Calculated properties

Co substituting for Cu in HfTiAuCu (P4mm) (25% Co) was studied in LDA, where its density of states within about 0.4 eV of the Fermi level equals 0.725 states/eV per atom.
Within HISS, Ta4Ru3RhGa2Al2 (No. 44) is found to have a density of states within about 0.4 eV of the Fermi level of 0.337 states/eV per atom.
the nickel cobalt germanide NiCo2Ge2 (No. 187) was studied in PBEsol (remark: not the ground state), where its density of states within about 0.4 eV of the Fermi level equals 0.861 states/eV per atom, its spin polarisation near the Fermi level equals -40.08 % and its largest spin moment on one atom equals 0.794 μB.
Within vdW-DF-cx, the point defect V_{Cu}[0] in intermetallic Mg2NiCu3 (No. 166) (24-atom cell) is found to have a density of states within about 0.4 eV of the Fermi level of 0.424 states/eV per atom.
Within OFR2, ZrB2 (P-3m1) is found to have a density of states within about 0.4 eV of the Fermi level of 0.098 states/eV per atom.
Within HSE06, the point defect O_{i}[0] in titanium indium sulfide Ti2InS (No. 160) (28-atom cell) is found to have a density of states within about 0.4 eV of the Fermi level of 0.493 states/eV per atom.
Within r²SCAN+SOC, the point defect P_{S} (site 3 of 3) in TaMo3S6Se2 (No. 187) (1 in 18) is found to have a density of states within about 0.4 eV of the Fermi level of 0.267 states/eV per atom.
Within PBEsol, Sc2SeS (P63/mmc) is found to have a density of states within about 0.4 eV of the Fermi level of 0.375 states/eV per atom.
Within SOGGA, the hafnium cobalt phosphide Hf4CoP (No. 124) is found to have a density of states within about 0.4 eV of the Fermi level of 0.896 states/eV per atom.
Within r2SCAN, the point defect V_{Pd}[0] (next to 8 Au and 4 Bi) in intermetallic Pd3Au4Bi (No. 139) (32-atom cell) is found to have a density of states within about 0.4 eV of the Fermi level of 0.435 states/eV per atom.
Within PBEsol, the point defect Ge_{Al} in intermetallic Y2Pt3Al (No. 194) (25% Ge) is found to have a density of states within about 0.4 eV of the Fermi level of 0.474 states/eV per atom.
Within MS0, the point defect Bi_{Sb} (4-fold site) in strontium palladium copper antimonide Sr2PdCu4Sb3 (No. 21) (1 in 9) is found to have a density of states within about 0.4 eV of the Fermi level of 0.291 states/eV per atom.
Within r2SCAN, the point defect Zn_{Al} in intermetallic Ti3Co4Al (No. 123) (1 in 4) is found to have a density of states within about 0.4 eV of the Fermi level of 0.396 states/eV per atom, a spin polarisation near the Fermi level of 79.38 %, a net spin moment of the cell of 10.83 μB and a largest spin moment on one atom of 1.173 μB.
Within vdW-DF2, TaSnS3Se (No. 156) is found to have a density of states within about 0.4 eV of the Fermi level of 0.407 states/eV per atom.
Mo2Se3Te (No. 6) was studied in MS0, where its density of states within about 0.4 eV of the Fermi level equals 0.240 states/eV per atom.
Within HSE06, the calcium platinum nitride CaPtN (No. 131) is found to have a density of states within about 0.4 eV of the Fermi level of 0.240 states/eV per atom.
Within r²SCAN+SOC, S substituting for Se in In3Se (R-3m) (1 in 7) is found to have a density of states within about 0.4 eV of the Fermi level of 0.368 states/eV per atom.
Within LDA, the point defect Zr_{i}[0] in intermetallic Zr5In3 (No. 193) (32-atom cell) is found to have a density of states within about 0.4 eV of the Fermi level of 1.041 states/eV per atom.
intermetallic Rh2Cu5 (No. 2) was studied in r2SCAN, where its density of states within about 0.4 eV of the Fermi level equals 0.922 states/eV per atom.
Within HISS, the yttrium cobalt phosphide YCo2P2 (No. 164) is found to have a density of states within about 0.4 eV of the Fermi level of 0.417 states/eV per atom.
The point defect V_{Y}[0] in yttrium palladium telluride YPd5Te (No. 123) (28-atom cell) was studied in OFR2, where its density of states within about 0.4 eV of the Fermi level equals 0.385 states/eV per atom.
Within r2SCAN, Pb substituting for Mg (5-fold site) in Mg5Si3 (I4/mcm) (1 in 40) is found to have a density of states within about 0.4 eV of the Fermi level of 0.283 states/eV per atom.
Within r2SCAN, the point defect Mn_{Pd} in intermetallic CoPt2Pd (No. 123) (1 in 8) is found to have a density of states within about 0.4 eV of the Fermi level of 0.874 states/eV per atom, a spin polarisation near the Fermi level of -39.20 %, a net spin moment of the cell of 28.49 μB and a largest spin moment on one atom of 4.201 μB.
Within r2SCAN, intermetallic VCrPd14 (No. 123) is found to have a density of states within about 0.4 eV of the Fermi level of 1.186 states/eV per atom, a spin polarisation near the Fermi level of 29.08 % and a largest spin moment on one atom of 3.341 μB.